First-principles data

Formula  Space group  System  Functional  Result
N5 Nb4  I4/m, #87  tin incorporated on the niobium sublattice (Sn(Nb)), substituted fraction x = 1/16  r2SCAN+SOC  density of states within about 0.4 eV of the Fermi energy 0.202 states/eV per atom
La2 Pd2 Zn1  C2/m, #12  -  PBEsol  density of states within about 0.4 eV of the Fermi energy 0.742 states/eV per atom; isotropic shear modulus μ (Hill approximation) 23.33 GPa; isotropic Young's modulus in the Voigt–Reuss–Hill (VRH) scheme 64.10 GPa; Poisson's ratio νH in the Hill approximation 0.374; polycrystalline longitudinal sound velocity 3.717 km s⁻¹; S-wave velocity of the polycrystalline material 1.668 km s⁻¹
Ca2 Ru1 Zn6(0001) slab  P3̄m1, #164  thickness t = 17.4 Å  r2SCAN+SOC  density of states within about 0.2 eV of the Fermi energy 0.457 states/eV per atom
Nb6Mn5Ru  Immm  neutral Nb vacancy (next to 7 Mn, 6 Nb and 1 Ru), 24-atom cell  HSE06  density of states within about 0.4 eV of the Fermi energy 0.316 states/eV per atom